rev-vdW-DF2 run on Pu3Ge [P4mm] (remark: doubtful: it includes the strain energy of another functional's geometry) finished: formation energy per atom = -0.6 eV per atom
DFT-HSE06 run on Pt7In [Fm-3m] finished: formation energy per atom = -0.3 eV per atom
DFT-PBEsol run on Ta4Pt5Pd [P4/mmm] finished: mean atomic volume = 16 Å^3/atom
optPBE-vdW run on Lu2In2SeS5 [Cm] finished: direction-averaged hole mass m_h (harmonic mean) = 0.567 m_e
SevenNet-l3i5 (machine-learned potential) run on PuZn2 [P6/mmm] (remark: doubtful: it relaxed to a cell whose proportions differ from the given one's by over 8%) finished: incompressibility = 96 GPa
HSE12s run on RhLi7 [Fm-3m], +2.25% shear strain between [001] and [110] finished: density of states within about 0.2 eV of the Fermi energy = 0.344 states/eV per atom
DFT-r2SCAN run on Ti5Pt [Cmmm] finished: density of states within about 0.2 eV of the Fermi energy = 1.173 states/eV per atom
PET-OMat-S (machine-learned potential) run on Cu2Ni2Al5Si3 [Fmm2] finished: formation energy per atom = -0.3 eV per atom